Calculated properties

Within DD-r2SCANH+SOC, orthorhombic BeSeTeZn in Pmm2 (-1% (010) biaxial strain) is found to have a calculated band gap of 2.46 eV.
Within sX-LDA, tetragonal CdLi2MgSb2 in P-4m2 is found to have a calculated band gap of 1.30 eV.